First-principles data

At the r²SCAN with HSE06 band edges level, the hydrogen interstitial in GaZn2O2N in Cmc2_1 (at the allowed chemical potentials that minimize its formation energy) shows a formation energy with Fermi level at valence band top (charge +1) of -0.77 eV and a formation energy with Fermi level at valence band top (charge 0) of 1.84 eV.
At the r²SCAN with HSE06 band edges level, tin at the indium position in In6TeO12 in R-3 (at the allowed chemical potentials that minimize its formation energy) shows a formation energy with Fermi level at valence band top (charge +1) of -2.41 eV and a formation energy with Fermi level at valence band top (charge 0) of 0.45 eV.
At the r²SCAN with HSE06 band edges level, chlorine at the oxygen position in Mo2O11P2 in Pnma (4c site (0.05, 0.25, 0.08), most favorable growth conditions for this defect) shows a formation energy with Fermi level at valence band top (charge +1) of -1.50 eV and a formation energy with Fermi level at valence band top (charge 0) of 1.19 eV.
At the r²SCAN with HSE06 band edges level, a missing nitrogen atom in trizirconium tetranitride in Pnma (4c site (0.01, 0.25, 0.77), in equilibrium with the host's decomposition products) (remark: further charges may be stable) shows a formation energy with Fermi level at valence band top (charge +3) of -2.19 eV, a formation energy with Fermi level at valence band top (charge +2) of -1.01 eV and a formation energy with Fermi level at valence band top (charge +1) of 0.46 eV.
According to r²SCAN with HSE06 band edges, arsenic at the antimony position in half-Heusler NiScSb in F-43m (at the allowed chemical potentials that minimize its formation energy) has a formation energy with Fermi level at valence band top (charge 0) of 0.22 eV.
At the r²SCAN with HSE06 band edges level, fluorine at the oxygen position in ordered In1.75Ga0.25O3 in C2/c (8f position, fractional coordinates 0.13, 0.37, 0.04, synthesis conditions most favouring the defect) (remark: Its formation energy is below zero at every Fermi level, so either the crystal takes up this defect in bulk, or a competing phase that would limit it isn't listed) shows a formation energy with Fermi level at valence band top (charge +1) of -2.94 eV and a formation energy with Fermi level at valence band top (charge 0) of -0.30 eV.
At the r²SCAN with HSE06 band edges level, Zn on Al's site in α-Al2O3 in R-3c (in the growth that favours it most) (remark: further charges may be stable) shows a formation energy with Fermi level at valence band top (charge 0) of 2.25 eV and a formation energy with Fermi level at valence band top (charge -1) of 4.29 eV.
At the r²SCAN+rVV10 with HSE06 band edges level, a zinc-on-cadmium antisite in ordered Cd0.5Zn0.5Se in Cm (Wyckoff site 2a, (x, y, z) = (0, 0, 0), atomic chemical potentials minimizing the defect formation energy) shows a formation energy with Fermi level at valence band top (charge 0) of 0.02 eV.
At the r²SCAN with HSE06 band edges level, a gallium-on-copper antisite in GaBeCuSe3 in Cm (at the allowed chemical potentials that minimize its formation energy) (remark: further charges may be stable) shows a formation energy with Fermi level at valence band top (charge +2) of 0.15 eV, a formation energy with Fermi level at valence band top (charge +1) of 1.14 eV and a formation energy with Fermi level at valence band top (charge 0) of 2.15 eV.
At the r²SCAN with HSE06 band edges level, a missing bismuth atom in bismuth scandium oxide in R3c (at the allowed chemical potentials that minimize its formation energy) shows a formation energy with Fermi level at valence band top (charge +1) of 4.06 eV and a formation energy with Fermi level at valence band top (charge -3) of 7.01 eV.
At the r²SCAN with HSE06 band edges level, vanadium at the tin position in SnPtCa2O6 in P2_1/c (at the allowed chemical potentials that minimize its formation energy) shows a formation energy with Fermi level at valence band top (charge +1) of -0.20 eV, a formation energy with Fermi level at valence band top (charge 0) of 1.19 eV and a formation energy with Fermi level at valence band top (charge -1) of 3.29 eV.
According to r²SCAN+rVV10 with HSE06 band edges, praseodymium at the cadmium position in ordered Mg0.5Cd0.5Te in P-4m2 (at the allowed chemical potentials that minimize its formation energy) (remark: further charges may be stable) has a formation energy with Fermi level at valence band top (charge +1) of 0.03 eV, a formation energy with Fermi level at valence band top (charge -1) of 4.51 eV, a formation energy with Fermi level at valence band top (charge -2) of 7.53 eV and a formation energy with Fermi level at valence band top (charge -3) of 10.09 eV.